Simulation summary

triclinic ordered Mg2.5Cd0.5TeO6 (P1); r²SCAN; total magnetic moment per atom 0.00 Bohr magnetons per atom
hexagonal Pd2Tc3Li (P-6m2); r²SCAN; α²F-weighted log-average phonon energy from r2SCAN 17.2 meV; clean-limit London penetration depth (r2SCAN) 49 nm; ξ0 (clean limit, r2SCAN) 16 nm; superconducting gap variation over the Fermi surface (r2SCAN) 64 %; r2SCAN-calculated λ × mean-squared phonon energy 408 meV²
PdBr2 (C2/c); r²SCAN+rVV10; total magnetic moment per atom 0.00 Bohr magnetons per atom
cubic MoAgCs2Cl6 (Fm-3m); HSE06; computed electronic band gap 2.73 eV
tetragonal OsAcN2 (P4/mmm); GGA-PBEsol; total magnetic moment per atom 0.00 Bohr magnetons per atom
orthorhombic CoMgGe (Pnma); r²SCAN; charge-current spin polarization Pj (majority spin positive) 0.0 %; lowest Drude plasma frequency in any crystal direction 2.79 eV; maximum plasma frequency over all directions 4.22 eV; resistivity scaling figure of merit ρ0 × λ 15.3 10⁻¹⁶ Ω m²; ρλ along the best axis 10.0 10⁻¹⁶ Ω m²; ρλ figure of merit along the least favorable axis 21.7 10⁻¹⁶ Ω m²
pseudobrookite-type TiSc2O5; r²SCAN; electronic dielectric constant 4.44; lowest optical phonon frequency 102 cm⁻¹; highest zone-centre phonon wavenumber with the longitudinal-optical (LO) correction 861 cm⁻¹; refractive index for light polarised along the slowest principal axis 2.14; largest principal Born effective charge of Sc 3.98 e
rhombohedral MgThH6 (R-3m), temperature: 600, doping: 21; a constant relaxation time in r²SCAN with spin-orbit coupling; CRTA Seebeck coefficient α at an n-type doping level of 10²¹ cm⁻³ and 600 K -127 uV/K; p-type Seebeck coefficient S (CRTA, p = 10²¹ cm⁻³, T = 600 K) 211 uV/K
monoclinic LiAc2O6P (P2/c); r²SCAN+rVV10; highest zone-centre vibrational wavenumber excluding the longitudinal-optical (LO) shift 1118 cm⁻¹; position of the strongest Raman peak between 120 and 400 cm⁻¹ 310 cm⁻¹; dS/dΩ of the strongest Raman line within 120–400 cm⁻¹ 41.4 10⁻⁹ per cm and steradian; combined scattering efficiency of all Raman peaks from 120 to 400 cm⁻¹ (longitudinal optical phonons omitted) 61.4 10⁻⁹ per cm and steradian; peak area of the strongest Raman mode in the 120–400 cm⁻¹ region normalized to the area of the entire spectrum 18 %
orthorhombic BeNa2Cl4 (Pna21); r²SCAN (remark: without LO-TO splitting); highest optical phonon frequency at Γ 588 cm⁻¹
orthorhombic GeNCl (Pca21); rev-vdW-DF2; enthalpy of formation -0.51 eV per atom
tetragonal Zr2CN (P4/mmm); GGA-PBEsol; 300 K nanowire resistivity for a square cross section 8 nm on a side 18.9 μΩ-cm